* interstitially incorporated Ni in amorphous ZrO$_{2}$, total cell charge 0, mean over cells of the lowest-energy site: r²SCAN (remark: a learned potential made the glass) Bader charge of Ni 0.24 e, net spin moment 0.0 μB
* monoclinic HfO$_{2}$ [P2$_{1}$/c, #14], Lu$_{Hf}$-Nb$_{Hf}$ pair, charge +1, spin 1/2, about C1 symmetry, nucleus: O with 3 Hf at 2.06 to 2.16 Å, 2.65 Å from the atom with the most spin: HSE06 principal ¹⁷O hyperfine value (smallest in size) 0.17 MHz, principal ¹⁷O hyperfine value (middle in size) 0.31 MHz, principal ¹⁷O hyperfine value (largest in size) -36.6 MHz, core-polarization part of the isotropic ¹⁷O hyperfine coupling 10.4 MHz
* a-InGaZnO (In:Ga:Zn = 10:1:1), O atom (bonded to 3 In; 3.63 Å from the defect) at an O vacancy with one H 2.1 Å away (charge -1; as H on metal; the missing O was bonded to 3 In and 1 Zn; the metals nearest to the vacant site are In at 1.6 Å, In at 1.8 Å, Zn at 2.4 Å, In at 2.8 Å and In at 3.5 Å): LAK on r2SCAN geometries (remark: such values missed their lab check; a learned potential made the glass; it may ionize in a larger cell; metals trap two of the electrons, and in HSE06 such forms are almost never as stable as charge +1) quadrupole coupling C_Q of ¹⁷O -4.58 MHz
* epi-Si$_{0.5}$Ge$_{0.5}$ on (001) Si with no strain relaxation, Si atom (bonded to 3 Si at 2.34 to 2.35 Å and 1 Ge at 2.38 Å; 4.6 Å from the defect's centre; 7.7 Å into the Si0.5Ge0.5 from the other interface) at interstitial H (charge -1; 7.9 Å into the Si0.5Ge0.5 from the interface) in a stack: PBEsol ΔSCF on HSE06 geometries (remark: atoms' shifts narrowly missed their lab check; one small model of the interface; the frozen core made Si's shifts 12% too large in test molecules) core-level Si 2p binding-energy shift (relative to the same atom without the defect) -0.17 eV, initial-state part of the Si 2p shift (relative to the same atom without the defect) -0.16 eV, final-state (screening) part of the Si 2p shift (relative to the same atom without the defect) -0.01 eV
* dissociation of adsorbed SiH$_{2}$F into adsorbed SiHF and H on Ni/Si-terminated NiSi(010) (b < a < c setting): harmonic transition-state theory on r2SCAN+rVV10//rev-vdW-DF2 (remark: the same calculation in rev-vdW-DF2 missed its lab check on barriers; the saddle has no imaginary mode on a rigid slab; the barrier may be too low, as DFT didn't follow the whole path) log10 of the backward rate constant in s⁻¹ (300 °C, per site at unit coverages) 5.3
* TiSi$_{2}$ [Cmcm, #63], Co solute, rich limits from the elemental reference phases or the onset of spontaneous vacancy formation, neglecting secondary compound phases: PBEsol on r2SCAN geometries (remark: the same calculation in r2SCAN missed its lab check) equilibrium activation energy of diffusion by Si vacancies, from its most stable site (Ti-rich) 1.57 eV, equilibrium activation energy of diffusion by Si vacancies, from its most stable site (Si-rich) 2.83 eV
* amorphous Ga-Zn oxide (Ga:Zn = 1:2), Zn atom (bonded to 5 O at 2.00 to 2.10 Å), defect-free, quenched sample 3: r2SCAN with semicore states (remark: such values missed their lab check; a learned potential made the glass) quadrupole coupling C_Q of ⁶⁷Zn 20.0 MHz
* TS of the protolysis SiH$_{2}$I$_{2}$(g) + HN(CH$_{3}$)$_{2}$(g) → SiHI$_{2}$N(CH$_{3}$)$_{2}$(g) + H$_{2}$(g), along the singlet reaction coordinate: ωB97X-D3(BJ) Si-H distance (breaking bond) 1.86 Å, Si-H Mayer bond order (breaking bond) 0.48, H-N distance (breaking bond) 1.28 Å, H-N Mayer bond order (breaking bond) 0.38, Si-N distance (forming bond) 1.83 Å, Si-N Mayer bond order (forming bond) 0.81
* HfO$_{2}$/SiO$_{2}$/strained-Si$_{0.75}$Ge$_{0.25}$(001) stack (Si in-plane lattice parameter), Si dangling bond (backed by one Ge, one O and one Si) with added NH2 (charge 0; 0.3 Å into the amorphous SiO2 from the Si0.75Ge0.25/SiO2 interface at the channel's upper face; nearest its centre are N at 0.2 Å, H at 1.1 Å and H at 1.1 Å) in a stack: PBEsol on HSE06 geometries (remark: atoms' shifts narrowly missed their lab check; one small model of the interface; the alloy is an ordered stand-in) initial-state Si 2p binding-energy shift caused by the defect (one atom 1.5 Å from the defect's centre) 0.09 eV, initial-state O 1s binding-energy shift caused by the defect (one atom 2.8 Å from the defect's centre, the lower in value of 2 sorts there) -0.07 eV, initial-state O 1s binding-energy shift caused by the defect (one atom 2.8 Å from the defect's centre, the higher in value of 2 sorts there) 0.07 eV, initial-state O 1s binding-energy shift caused by the defect (one atom 2.9 Å from the defect's centre) -0.01 eV, initial-state Ge 2p binding-energy shift caused by the defect (one atom 3.0 Å from the defect's centre) -0.09 eV, initial-state O 1s binding-energy shift caused by the defect (one atom 3.2 Å from the defect's centre) 0.12 eV
* Mg solute at the (10$\bar{1}$3)[1$\bar{2}$10] symmetrical tilt grain boundary in hcp Ru, replacing Ru at the most open boundary site, coverage of one solute atom per 0.67 nm²: r²SCAN (remark: this method missed its lab check) segregation energy from a substitutional site in bulk Ru (negative if bound) -0.66 eV
* hydroxylated α-cristobalite SiO$_{2}$(101) (single silanols, 4.9 OH/nm²), gain peak (mostly the symmetric C-H stretch of CH3 bonded to N) in the infrared difference spectrum (after less before, reacting groups only, field normal to the surface, 20 cm-1 line width) of the step Ge-O-H* + Hf(NMe2)4 → Ge-O-Hf(NMe2)3* + HNMe2 (earlier: GeCl4 binds at O-H and loses Cl as HCl, then H2O replaces the grafted group's Cl with OH, releasing HCl (three times)), slab model with a cell area of 1.6 nm²: r2SCAN+rVV10 (remark: not checked against measurements; the product may have lower forms) infrared intensity gained (per cell, as that of one line of the same height) 150 km/mol
* amorphous oxide of In and Zn in the atomic ratio 1:2, In atom (bonded to 5 O; 3.13 Å from the defect) at an O vacancy with two H 4.3 Å away (charge 0; as two H on metals; the missing O was bonded to 4 In; the metals nearest to the vacant site are In at 2.2 Å, In at 2.7 Å, In at 2.7 Å, In at 2.9 Å and Zn at 3.0 Å): LAK on r2SCAN geometries (remark: such values missed their lab check, which had only other elements; a learned potential made the glass; includes a lasting rearrangement of the glass) quadrupole coupling C_Q of ¹¹⁵In -310 MHz